Q: What does HISS + transition-state theory with r2SCAN prefactors give for a-InGaZnO4 with interstitial H (S5 (168-atom structural model)) (remark: a learned potential made the glass; the activation energy is too high, to judge by measurements)?
A: The Ea of defect diffusion in charge state +1, 100–400 °C is 1.09 eV and the lg(D0 / cm² s⁻¹), charge state +1, Arrhenius fit over 100–400 °C is -2.7.

Q: What does HSE06 (relaxed in HSE06) + transition-state theory with r2SCAN prefactors give for H interstitial in an amorphous In-Si mixed oxide (In:Si = 5:1 by moles of metal) (S5 (155-atom structural model)) (remark: a learned potential made the glass; the activation energy is too high, to judge by measurements on In-Ga-Zn oxides)?
A: The Ea of defect diffusion in charge state +1, 100–400 °C is 1.17 eV and the lg(D0 / cm² s⁻¹), charge state +1, Arrhenius fit over 100–400 °C is -1.3.

Q: What does HISS + transition-state theory with r2SCAN prefactors give for interstitial H in amorphous In2O3 (in cells of 150 atoms) (S2 (150-atom structural model)) (remark: a learned potential made the glass; the activation energy is too high, to judge by measurements on In-Ga-Zn oxides)?
A: The Ea of defect diffusion in charge state +1, 100–400 °C is 1.41 eV and the lg(D0 / cm² s⁻¹), charge state +1, Arrhenius fit over 100–400 °C is -1.5.

Task: estimate the HSE06 + transition-state theory with r2SCAN prefactors result for hydrogen interstitial (H_i) in a-In-Al-Zn-O with In:Al:Zn = 3:1:2 (S4 (154-atom structural model)) (remark: a learned potential made the glass; the activation energy is too high, to judge by measurements on In-Ga-Zn oxides).
Answer: Ea of defect diffusion in charge state +1, 100–400 °C 1.39 eV and lg(D0 / cm² s⁻¹), charge state +1, Arrhenius fit over 100–400 °C -1.9